First-principles data

1. low-density non-crystalline InGaZnO₄ (mass density 5.53 g/cm³), In atom (bonded to 5 O and 1 H; to 6 O without the defect; 1.95 Å from the defect) at interstitial H (charge -1; as H on metal; nearest metals Zn at 1.8 Å, In at 1.9 Å, Ga at 2.6 Å, Zn at 2.7 Å and Ga at 3.4 Å): HSE06 on r²SCAN geometries (remark: such values missed their lab check, which had only other elements; a learned potential made the glass; usually not the lowest form at this charge) ¹¹⁵In nuclear quadrupole coupling constant (C_Q) 212 MHz